DFT results

PBE0-D3(BJ) gives the gas-phase reaction Ti(iPr)4 → Ti(iPr)3 + iPr a d_reactant(Ti-C), leaving ligand of 2.083 angstrom, a cumulative Wiberg-Mayer bond order of the leaving ligand to the remaining fragment of 0.81, a relaxed bond force constant k_relaxed for the bond that dissociates of 176 N/m, a Q_Bader(L), L = leaving ligand, reactant geometry of -0.47 e and a vertical bond dissociation energy, electronic energy only of 288 kJ/mol.